formula	symmetry	case	theory	result
La2Y2Ge2O(100)	I4/mmm	4.5 Å thick	r2SCAN	electronic density of states near the Fermi level (within about 0.2 eV) 0.884 states/eV per atom
K2BeO2(010)	P21/c	11.5 Å thick	r2SCAN	electron affinity 1.0 eV
CaY2Cu	P4/mmm	substitutional Au on the Cu site, 1/8 substitution	vdW-DF3-opt1	electronic density of states near the Fermi level (within about 0.4 eV) 1.274 states/eV per atom
GeSi3C3Sn	P3m1	P substituting for Si (site 2 of 6), 5.56% P	GFN1-xTB (tight binding)	electronic density of states near the Fermi level (within about 0.4 eV) 0.121 states/eV per atom